DFT results

We ran PET-OMAD-S (machine-learned potential) on Mg3 W2 (Fmmm) and found that its lowest zone-center optical phonon frequency (negative if imaginary) is 36.43 cm⁻¹.
When cupric oxide (CuO) (P42/mmc) is calculated with PBEsol, the lowest zone-center optical phonon frequency (negative if imaginary) is 175.5 cm⁻¹.
We ran PBEsol on La1 Ru2 Si2 (I4/mmm) and found that its lowest zone-center optical phonon frequency (negative if imaginary) is 124.2 cm⁻¹.
We ran PBEsol on As2 Ru2 Sr1 (I4/mmm) and found that its lowest zone-center optical phonon frequency (negative if imaginary) is 103.4 cm⁻¹.
We ran r²SCAN on CdPd2 (Fd-3m) and found that its lowest zone-center optical phonon frequency (negative if imaginary) is -42.91 cm⁻¹.
We ran PET-OMat-S (machine-learned potential) on Ga1 In2 Sb4 Tl1 (Pm) and found that its lowest zone-center optical phonon frequency (negative if imaginary) is 25.38 cm⁻¹.
When As1 Li2 N1 Pb1 (P4/mmm) (-0.5% biaxial strain parallel to (001)) is calculated with PBE, the lowest zone-center optical phonon frequency (negative if imaginary) is -34.53 cm⁻¹.
We ran PBE+D3(BJ) on In1 Sn1 (P63/mmc) (-1% biaxial strain parallel to (11-20)) and found that its lowest zone-center optical phonon frequency (negative if imaginary) is 73.14 cm⁻¹.
When Ti3InN (Pm-3m) (+1.5% uniaxial strain along [110]) is calculated with SevenNet-0+D3(BJ) (machine-learned potential), the lowest zone-center optical phonon frequency (negative if imaginary) is 148.1 cm⁻¹.
When O6 Pb2 Ru1 Zr1 (I4mm) is calculated with SevenNet-l3i5 (machine-learned potential), the lowest zone-center optical phonon frequency (negative if imaginary) is -123.5 cm⁻¹.
We ran PET-OMat-S+D3(BJ) (machine-learned potential) on Ga1 In1 Se1 Te1 (R3m) (+2.4% biaxial strain parallel to (0001)) and found that its lowest zone-center optical phonon frequency (negative if imaginary) is 39.26 cm⁻¹.
We ran MACE-MPA-0 (machine-learned potential) on rock-salt HfC (Fm-3m) (-3% uniaxial strain along [001]) and found that its lowest zone-center optical phonon frequency (negative if imaginary) is 372.2 cm⁻¹.
When Ca1 Mg2 Pb1 (P4/mmm) is calculated with PBEsol, the lowest zone-center optical phonon frequency (negative if imaginary) is 78.08 cm⁻¹.
We ran LDA on 2H-SiGe (uniaxial [0001] strain of -3.6%, laterally clamped) and found that its lowest zone-center optical phonon frequency (negative if imaginary) is 57.63 cm⁻¹.
When NbV (Cmmm) (+1.2% biaxial strain in the (010) plane) is calculated with PBE, the lowest zone-center optical phonon frequency (negative if imaginary) is 147.5 cm⁻¹.
We ran PBEsol on Al1 Mo1 (Cmmm) (keeping the TiMo lattice) and found that its lowest zone-center optical phonon frequency (negative if imaginary) is -84.12 cm⁻¹.